According to BEEF-vdW on rev-vdW-DF2 geometries, an ordered monolayer of the phosphonic acid C6H6F9O3P (R-PO(OH)2 → RPO3H* + ½ H2, R = 1H,1H,2H,2H-perfluorohexyl) on clean rhodium (111) surface (coverage 2.3 molecules nm⁻², 1 per surface cell) (remark: not checked against measurements) has a reaction energy per molecule (from the uncoated surface and the gas, negative if favourable) of -1.10 eV and a work function of the uncoated surface of 5.36 eV. At the r2SCAN+rVV10 on rev-vdW-DF2 geometries level, an ordered monolayer of the amine C4H11N (R-NH2 → RNH2*, R = butyl) on clean platinum (111) surface (coverage 3.75 molecules nm⁻², 1 per surface cell) (remark: not checked against measurements) shows a reaction energy per molecule (from the uncoated surface and the gas, negative if favourable) of -1.54 eV and a work function of the uncoated surface of 5.85 eV. According to rev-vdW-DF2, an ordered monolayer of the carboxylic acid C7HF5O2 (R-COOH → RCOO* + ½ H2, R = pentafluorophenyl) on bare Ni(111) (3.85 molecules per nm², 2 per cell) (remark: not checked against measurements) has a reaction energy per molecule (from the uncoated surface and the gas, negative if favourable) of -1.35 eV, a reaction energy per area (from the uncoated surface and the gas, negative if favourable) of -5.2 eV/nm² and a work function of the uncoated surface of 5.37 eV. At the BEEF-vdW on rev-vdW-DF2 geometries level, an ordered monolayer of the phosphonic acid C6H6F9O3P (R-PO(OH)2 → RPO3H* + H*, R = 1H,1H,2H,2H-perfluorohexyl, H* on a surface anion) on clean anatase TiO2(101) surface (coverage 3.45 molecules nm⁻², 2 per surface cell) (remark: not checked against measurements) shows a reaction energy per molecule (from the uncoated surface and the gas, negative if favourable) of -2.21 eV.